* Bi$_2$InBa [P4/mmm, no. 123]: r²SCAN+rVV10 barycentre of the filled part of the Bi 6s band referenced to the Fermi energy -10.61 eV, electron occupation of the 6p subshell per bismuth atom 3.5, barycentre of the filled part of the Bi 6p band referenced to the Fermi energy -2.17 eV
* Au$_2$Tl$_3$Br$_7$ [I4/mmm, no. 139]: r²SCAN+rVV10 barycentre of the filled part of the Br 4p band referenced to the Fermi energy -2.87 eV
* Ga$_3$Mo$_2$Y$_4$C$_3$ [C2/c, no. 15]: DFT-r2SCAN barycentre of the filled part of the Ga 4p band referenced to the Fermi energy -2.42 eV, electron occupation of the 2p subshell per carbon atom 3.2, barycentre of the filled part of the C 2p band referenced to the Fermi energy -3.23 eV
* BiIn$_3$Ba [I4mm, no. 107]: r²SCAN+rVV10 barycentre of the filled part of the Bi 6s band referenced to the Fermi energy -10.97 eV, electron occupation of the 6p subshell per bismuth atom 3.7, barycentre of the filled part of the Bi 6p band referenced to the Fermi energy -2.79 eV